| formula | system | theory | remark | E(+1/0) − EV in bixbyite In2O3 [eV] |
|---|---|---|---|---|
| interstitial hydrogen close to the interface of amorphous Al2O3 with the (001) face of In2O3 in the bixbyite structure | 1.2 Å inside a-Al2O3 from interface 1, coordinated by 1 O (q = +1) or 2 In (q = -1) | r2SCAN | one site in one model; one charge is only metastable; the same calculation in HSE06 missed its lab check | 4.86 |